Computed values

Calculations on FeCo3Pt in P2_1/m (ε_biax = +1.5% in the (001) plane) with HSE (remark: doubtful: the cells may be in different spin or electronic states, so their differences needn't come from the stated change) yield an electronic density of states near the Fermi level (within about 0.2 eV) of 0.332 states/eV per atom, a spin polarization near the Fermi level of -46.82 % and a largest on-site spin moment of 3.402 μB. With r²SCAN, we obtain for ScNi2Pt2Au in Imm2 (ε_biax = +0.8% in the (001) plane) an electronic density of states near the Fermi level (within about 0.2 eV) of 0.728 states/eV per atom, a strain energy E_s of 1.550 meV per atom and a half-trace of the in-plane stress tensor (compression negative) of 2.132 GPa. Calculations on WSb2 in I4/mcm with GGA-PBEsol yield an electronic density of states near the Fermi level (within about 0.2 eV) of 0.659 states/eV per atom and an E − E(Pnnm) of -93.31 meV per atom. Calculations on Rb2PdPtO4 in Amm2 (+2.4% biaxial strain in the (100) plane) with OFR2 yield an electronic density of states near the Fermi level (within about 0.2 eV) of 0.796 states/eV per atom. With SOGGA11, we obtain for La3SnO2 in I4/mmm an electronic density of states near the Fermi level (within about 0.2 eV) of 0.318 states/eV per atom. Calculations on CoNiFeCu in Pmm2 (+3% biaxial strain in the (001) plane, other dimensions held) with r²SCAN yield an electronic density of states near the Fermi level (within about 0.2 eV) of 0.740 states/eV per atom, a spin polarization near the Fermi level of -60.24 % and a largest on-site spin moment of 2.985 μB. Calculations on Zr2VSSe5 in P3m1 with r2SCAN+D3(BJ) yield an electronic density of states near the Fermi level (within about 0.2 eV) of 0.267 states/eV per atom, a spin polarization near the Fermi level of 70.39 % and a largest on-site spin moment of 1.503 μB. Calculations on Fe2MnPd in Fm-3m (P = 20 GPa) with MS-PBEl yield an electronic density of states near the Fermi level (within about 0.2 eV) of 1.117 states/eV per atom, an average Fermi velocity of 2.331 10⁵ m/s, a spin polarization near the Fermi level of -2.89 % and a largest on-site spin moment of 2.636 μB. Calculations on In3BSb4 in P4/mmm with HSE (remark: doubtful) yield an electronic density of states near the Fermi level (within about 0.2 eV) of 0.411 states/eV per atom. With GGA-PBEsol, we obtain for LuNb2Al4 in I4/mmm an electronic density of states near the Fermi level (within about 0.2 eV) of 0.494 states/eV per atom, an arithmetic mean of the Voigt and Reuss shear moduli of 79.74 GPa, a Young's modulus (Voigt–Reuss–Hill average) of 196.2 GPa, a C11 of 209.0 GPa, a C12 of 96.28 GPa and a C13 of 70.53 GPa. With r²SCAN, we obtain for Ru2Co3Pd2 in C2/m (in the unit cell of Fe2Co3Pd2) an electronic density of states near the Fermi level (within about 0.2 eV) of 0.982 states/eV per atom, a spin polarization near the Fermi level of -29.34 % and a largest on-site spin moment of 1.981 μB. With HSE, we obtain for NbV4Ni in F-43m an electronic density of states near the Fermi level (within about 0.2 eV) of 1.025 states/eV per atom.